NaSr3Sb2H (space group Immm), (100) surface, 4.7 Å film | HISS | calculated electronic band gap 1.4 eV
Fe10GaAl5 (space group C2) | PBEsol | lattice constant a 10.22 Å | b 9.123 Å | unit cell dimension c 4.609 Å
Al3PAsSb (space group P1), neutral Al vacancy (site 2 of 6), 48-atom cell | r2SCAN | average outward displacement of the defect's nearest neighbors -0.201 Å | max. displacement of host atoms 0.652 Å
Fe4RuSi7 (space group I4/mmm), middle pair | SCAN (remark: doubtful: it includes the strain energy of another functional's geometry) | E_int of the pair (< 0 for attraction) 1.308 eV